Computed values

| Formula | Symmetry | Case | Theory | Remark | Result |
|---|---|---|---|---|---|
| a-InGaZnO4 terminated by OH at an areal density of 6.9 nm⁻² | - | band of the O-H stretch of OH bonded to Ga (one mode per cell) at the reacting site after the step O-MoO2Cl* + H2O → O-MoO2(OH)* + HCl (earlier: MoO2Cl2 binds at O-H and loses Cl as HCl), in-plane cell area of 1.2 nm² | PBEsol | such values missed their lab check in r2SCAN+rVV10; one small patch, and a learned potential made the glass; the product may have lower forms | harmonic frequency ω 3705 cm⁻¹ |
| zinc-blende InP | F-43m | C on P's site next to Sn on In's site, charge 0, C3v symmetry, local vibrational mode: the highest of 2, mainly a stretch of Sn-C | PBEsol at r2SCAN's lattice | - | harmonic vibrational frequency (64-site supercell, single k-point) 514 cm⁻¹ |
| hydroxylated α-cristobalite SiO2(101) (single silanols, 4.9 OH/nm²) | - | band of the symmetric C-H stretch of CH2 bonded to C and O (the higher in wavenumber of 2 such; one mode per cell) at the reacting site after the step O-HfCl3* + glycol → O-HfCl2(OCH2CH2OH)* + HCl (earlier: HfCl4 binds at O-H and loses Cl as HCl), in-plane cell area of 1.6 nm² | rev-vdW-DF2 | such values missed their lab check in r2SCAN+rVV10; the product may have lower forms | harmonic frequency ω 2948 cm⁻¹ |
| cubic diamond (C) | - | C_{i}–Si_{C} pair, charge +1, C1 but nearly Cs symmetry, local vibrational mode: the 3rd highest of 3, mostly of atoms other than the defect's C | r²SCAN | - | harmonic frequency ω 1460 cm⁻¹; harmonic frequency with ¹³C substituted for ¹²C at the defect C atom 1459 cm⁻¹ |
| otherwise H-covered Si(110) | - | band of the Si-Cl stretch of Cl bonded to Si (one mode per cell) at the reacting site before the step Cl* + H* → HCl(g) (at two bonded surface atoms (Si-Cl and Ge-H)), 1.3 nm² cell | rev-vdW-DF2 | - | harmonic frequency ω 487 cm⁻¹ |
| zinc-blende GaAs | F-43m | N on As's site next to O on As's site, charge +1, Cs symmetry, local vibrational mode: the 6th highest of 6 | r²SCAN | may lie within the host's longitudinal optical band | harmonic frequency ω 288 cm⁻¹ |
| a-HfO2 terminated by OH at an areal density of 6.7 nm⁻² | - | band of the antisymmetric Hf-O stretch of O bonded to two Hf (one mode per cell) at the reacting site after the step O-HfCl3* + H2O → O-HfCl2(OH)* + HCl (earlier: HfCl4 binds at O-H and loses Cl as HCl), in-plane cell area of 1.2 nm² | rev-vdW-DF2 | such values missed their lab check in r2SCAN+rVV10; one small patch, and a learned potential made the glass; the product may have lower forms | harmonic frequency ω 778 cm⁻¹ |
| monoclinic ZrO2 | P21/c | C on O's site next to Ge on Zr's site, charge +4, at a 3-fold site of O, C1 symmetry, local vibrational mode: the 3rd highest of 3 | PBEsol at r2SCAN's lattice | its lab check passed, but had no case like this | harmonic frequency ω 860 cm⁻¹ |
| HfZrO4 | Pc | N on O's site next to Sc on Hf's site, polar orthorhombic phase, Hf and Zr in alternate (001) planes, charge 0, at a 3-fold site of O, C1 symmetry, local vibrational mode: the only one, mainly a stretch of O-N | PBEsol at r2SCAN's lattice | its lab check passed, but had no case like this; may lie within the host's longitudinal optical band | harmonic frequency ω 823 cm⁻¹ |
| zinc-blende Si0.5Ge0.5 | - | O_{i}–Vac_{Ge} pair, an ordered alloy, charge 0, C2v symmetry, local vibrational mode: the 5th highest of 5, in a phonon gap | r²SCAN | its lab check passed, but had no case like this | harmonic frequency ω 255 cm⁻¹ |
| Ir(111) (clean) | - | band of the wag of NH2 bonded to two Ir (the lower in wavenumber of 2 such; one mode per cell) at the reacting site after the step N2H4 → NH2* + NH2* (N2H4 dissociates at its N-N bond), in-plane cell area of 1.0 nm² | r2SCAN+rVV10 | such values missed their lab check in r2SCAN+rVV10; the product may have lower forms | harmonic frequency ω 805 cm⁻¹; ω_harm (D in place of H) 625 cm⁻¹ |
| Mo(110) (clean) | - | band of the symmetric W-F stretch of F bonded to Mo and W (one mode per cell) at the reacting site before the step WF4* → WF3* + F* (earlier: WF6 dissociates at its bond to F, then the fragment gives F to the face), in-plane cell area of 1.1 nm² | r2SCAN+rVV10 | such values missed their lab check in r2SCAN+rVV10 | harmonic frequency ω 526 cm⁻¹ |
| hexagonal GaN | - | Ga_{i}–P_{N} pair, charge +1, C1 symmetry, local vibrational mode: the highest of 4 found about its light atoms, in a phonon gap | RPBE at r2SCAN's lattice | its lab check passed, but had no case like this | harmonic frequency ω 480 cm⁻¹ |
| hexagonal La2O3 | P-3m1, trigonal | F_{O}–Al_{La} pair, charge +1, at a 6-fold site of O, Cs symmetry, local vibrational mode: the 3rd highest of 4, mostly of atoms other than the defect's Al and F | PBEsol at r2SCAN's lattice | its lab check passed, but had no case like this | harmonic vibrational frequency (70-site supercell, single k-point) 635 cm⁻¹ |
| wurtzite AlN | - | H_{i}–Ca_{Al} pair, charge 0, Cs symmetry, local vibrational mode: the highest of 3, mainly a stretch of N-H | HSE06 at r2SCAN's lattice | - | harmonic frequency ω 3401 cm⁻¹ |
| hydroxylated α-Al2O3(0001) (15.3 bridging OH/nm²) | - | band of the O-H stretch of OH bonded to two Al (2 modes per cell) at the reacting site before the step O-H* + (O)2HfCl2* → (O)3HfCl* + HCl (earlier: HfCl4 binds at O-H and loses Cl as HCl, then the grafted group loses Cl as HCl to another O-H), in-plane cell area of 1.4 nm² | r2SCAN+rVV10 | such values missed their lab check in r2SCAN+rVV10 | mean harmonic wavenumber weighted by IR intensity 3789 cm⁻¹; anharmonic frequency (Morse estimate) 3600 cm⁻¹; ω_harm (D in place of H) 2757 cm⁻¹ |
| zinc-blende ZnS(110), with one H2S for each top Zn, a third of them split into SH and H | - | band of the wag of SH2 bonded to Zn (mixed with the rock of SH2 bonded to Zn; the higher in wavenumber of 2 such; 2 modes per cell) at the reacting site before the step S-H* + MoO2Cl2 → S-MoO2Cl* + HCl, 1.2 nm² cell | r2SCAN+rVV10 | - | mean harmonic wavenumber weighted by IR intensity 637 cm⁻¹; ω_harm (D in place of H) 459 cm⁻¹ |
| 2H-WSe2 | - | H_{i}–Mo_{W} pair, 2H polytype, at the measured lattice, charge +1, Cs symmetry, local vibrational mode: the 2nd highest of 3 found about its light atoms | PBEsol | - | harmonic frequency ω 1350 cm⁻¹ |
| Rh(111) (clean) | - | band of the rock of CH2 bonded to C and two Rh (one mode per cell) at the reacting site before the step Et* + H* → C2H6 (earlier: C2H6 dissociates at a bond to H), in-plane cell area of 1.0 nm² | r2SCAN+rVV10 | such values missed their lab check in r2SCAN+rVV10 | harmonic frequency ω 569 cm⁻¹; ω_harm (D in place of H) 425 cm⁻¹ |
| zinc-blende GaP | F-43m, cubic | S_{P}–N_{P} pair, charge +1, Cs symmetry, local vibrational mode: the 3rd highest of 3 | RPBE at r2SCAN's lattice | - | harmonic vibrational frequency (64-site supercell, single k-point) 458 cm⁻¹ |
| ZrSiO4 | I41/amd | vacancy of O next to interstitial H, charge -3, C1 symmetry, local vibrational mode: the highest of 3, mainly a stretch of Zr-H | PBEsol at r2SCAN's lattice | - | harmonic frequency ω 1591 cm⁻¹ |
| β-Ga2O3 | C2/m | Mg on Ga's site next to Si on Ga's site, charge 0, at a 6-fold site of Ga and a 4-fold site of Ga, C1 symmetry, local vibrational mode: the 3rd highest of 4, mainly a stretch of O-Si | PBEsol at r2SCAN's lattice | its lab check passed, but had no case like this | harmonic frequency ω 837 cm⁻¹ |
| wurtzite ZnO | P63mc | N on O's site next to Na on Zn's site, charge +4, C1 symmetry, local vibrational mode: the 2nd highest of 5 found about its light atoms, mainly a stretch of O-N | HSE06 at r2SCAN's lattice | its lab check passed, but had no case like this; further local modes may be missing | harmonic frequency ω 1372 cm⁻¹ |
| Ru(0001) (clean) | - | band of the antisymmetric N-C stretch of CH3 bonded to N (mixed with the rock of CH3 bonded to N; the lower in wavenumber of 2 such; one mode per cell) at the reacting site after the step Hf(NMe2)4 → Hf(NMe2)3* + NMe2*, in-plane cell area of 1.0 nm² | rev-vdW-DF2 | such values missed their lab check in r2SCAN+rVV10; the product may have lower forms | harmonic frequency ω 1008 cm⁻¹ |
| alpha-quartz GeO2 | P3121, trigonal | Si_{Ge}–F_{O} pair, charge +1, C1 symmetry, local vibrational mode: the 3rd highest of 9 | r²SCAN | its lab check passed, but had no case like this; may lie within the host's longitudinal optical band | harmonic frequency ω 1028 cm⁻¹; harmonic frequency with the defect's ²⁸Si replaced by ³⁰Si 1024 cm⁻¹ |